{"compound": "Bi2Ru2O7", "space_group": "Fd-3m", "method": "DFT (r2SCAN)", "Bi 6s orbital occupancy per atom": 1.8, "occupied Bi 6s band center relative to the Fermi level [eV]": -9.69, "Bi 6p orbital occupancy per atom": 1.3, "occupied Bi 6p band center relative to the Fermi level [eV]": -5.34, "Ru 4d orbital occupancy per atom": 5.9, "occupied Ru 4d band center relative to the Fermi level [eV]": -3.39}
{"compound": "Fe4WV3Zr4", "space_group": "No. 38", "method": "DFT (r2SCAN)", "Fe 3d orbital occupancy per atom": 6.7, "occupied Fe 3d band center relative to the Fermi level [eV]": -2.62}